Calculated properties

α-arsenic triselenide, arsenic-site lithium (Li<sub>As</sub>), 4e site, 3-fold Se coordination, ⟨d⟩ = 2.42 Å by G0W0 from r2SCAN + r2SCAN+rVV10 relaxation energies (remark: not converged with the cell's size; not checked against measurements) => transition level above valence band (+2/0) 0.59 eV
ordered In<sub>0.5</sub>Al<sub>0.5</sub>P (P-4m2), aluminum-site sodium (Na<sub>Al</sub>) by DD-RSH-CAM (remark: a charge may not be stable) => transition level above valence band (+4/+2) 0.08 eV, transition level below conduction band (+4/+2) 2.30 eV, transition level above valence band (+2/0) 0.30 eV, transition level below conduction band (+2/0) 2.08 eV
gallium phosphide, gallium-site lithium (Li<sub>Ga</sub>) by DD-RSH-CAM (remark: may be too deep) => transition level above valence band (-1/-2) 0.61 eV, transition level below conduction band (-1/-2) 1.70 eV
ordered AlSb<sub>0.75</sub>As<sub>0.25</sub> (P-43m), antimony-site sulfur (S<sub>Sb</sub>), atomically ordered alloy by r2SCAN+rVV10 with HSE06 band edges + a hydrogenic model with r2SCAN's band mass (remark: spin-orbit coupling matters here, and is left out; this method missed its lab check) => transition level above valence band (+1/0) 1.40 eV, transition level below conduction band (+1/0) 0.02 eV
zinc-blende InP (F-43m), O on P's site next to Si on In's site, in its lowest form at each charge by DD-r2SCAN => transition level above valence band (+2/0) 0.71 eV, pressure coefficient of the transition level's height above the valence band (+2/0) -66 meV/GPa, pressure coefficient of the transition level's depth below the conduction band (+2/0) 154 meV/GPa
zinc oxide, pair made of zinc-site silver and zinc-site silicon (Ag<sub>Zn</sub>–Si<sub>Zn</sub>), energetically preferred configuration in each charge state by DD-r2SCAN (remark: not checked against measurements) => transition level above valence band (+2/+1) 0.79 eV, pressure coefficient of the transition level's height above the valence band (+2/+1) -6 meV/GPa, pressure coefficient of the transition level's depth below the conduction band (+2/+1) 21 meV/GPa
alpha-alumina (R-3c), pair made of aluminum-site gallium and interstitial oxygen (Ga<sub>Al</sub>–O<sub>i</sub>), energetically preferred configuration in each charge state by HSE (remark: not checked against measurements) => transition level above valence band (+1/0) 1.35 eV, pressure coefficient of the transition level's height above the valence band (+1/0) -12 meV/GPa, pressure coefficient of the transition level's depth below the conduction band (+1/0) 63 meV/GPa
rutile (titanium dioxide), titanium-site iron (Fe<sub>Ti</sub>), N↑ − N↓ equivalent to 4 μB at q = +2 and 3 μB at q = +1 by DD-r2SCAN (remark: one charge is never the lowest (negative U); the spin is unsure; depends on the cell's size; the host itself traps this carrier about as well) => transition level above valence band (+2/+1) 0.46 eV, transition level below conduction band (+2/+1) 3.02 eV
germanium, substitutional selenium (Se<sub>Ge</sub>), energetically preferred configuration in each charge state by r²SCAN => transition level above valence band (+1/0) 0.23 eV, pressure coefficient of the transition level's height above the valence band (+1/0) 25 meV/GPa, pressure coefficient of the transition level's depth below the conduction band (+1/0) 22 meV/GPa [experimental value: Ge (Fd-3m): defect level below the conduction band = 0.28 eV (for Se, 300 K, donor)]
adatom of Ni on free-standing puckered monolayer GeS by dielectric-dependent range-separated hybrid r2SCAN (remark: an unsure charge correction; such values missed their lab check) => transition level above valence band (-1/-2) 2.90 eV, transition level below conduction band (-1/-2) 0.56 eV, transition level relative to the vacuum level (-1/-2) -3.25 eV
ordered GeSe<sub>0.75</sub>S<sub>0.25</sub> (P-1), gold interstitial defect (Au<sub>i</sub>), atomically ordered alloy by r2SCAN+rVV10 with HSE06 band edges + a hydrogenic model with r2SCAN's band mass (remark: a lower state may be missing; spin-orbit coupling matters here, and is left out; less sure for a partly filled d or f shell) => transition level above valence band (+1/0) 1.44 eV, transition level below conduction band (+1/0) 0.01 eV
wurtzite BeO (P63mc, No. 186), Ag dopant on a Be site by DD-RSH-CAM (remark: less sure for a partly filled d or f shell; the carriers may be the host's own; a charge may not be stable; the host's gap may be too wide; this method missed its lab check) => transition level above valence band (+3/+2) 0.51 eV, transition level below conduction band (+3/+2) 11.16 eV, transition level above valence band (+2/+1) 1.55 eV, transition level below conduction band (+2/+1) 10.11 eV
baddeleyite-type hafnium oxide, pair made of hafnium-site lutetium and hafnium-site lutetium (Lu<sub>Hf</sub>–Lu<sub>Hf</sub>), total magnetization (μB): 1 for q = -1, 0 for q = -2, metastable minimum for q = -2 by DD-r2SCAN (remark: one charge is never the lowest (negative U); the pair isn't bound at some charges) => transition level above valence band (-1/-2) 1.43 eV, transition level below conduction band (-1/-2) 5.15 eV
boron carbide (Cm), silver interstitial defect (Ag<sub>i</sub>) by r2SCAN with HSE06 band edges (remark: a lower state may be missing; less sure for a partly filled d or f shell; a charge may not be stable; the host's gap may be too narrow; the guest may have taken a host atom's site) => transition level above valence band (-1/-2) 3.35 eV, transition level below conduction band (-1/-2) 0.45 eV, transition level above valence band (-2/-3) 3.35 eV, transition level below conduction band (-2/-3) 0.45 eV
neighbouring Nb_W + O_Se defect pair in a free-standing 2H-WSe<sub>2</sub> monolayer by HSE (remark: such values missed their lab check) => transition level above valence band (0/-1) 0.57 eV, transition level below conduction band (0/-1) 1.50 eV, transition level relative to the vacuum level (0/-1) -4.90 eV
Ti_Mo in free-standing monolayer Janus 2H-MoSSe by HSE (remark: a charge is only barely stable; such values missed their lab check) => transition level above valence band (+1/0) 0.03 eV, transition level below conduction band (+1/0) 2.07 eV, transition level relative to the vacuum level (+1/0) -6.04 eV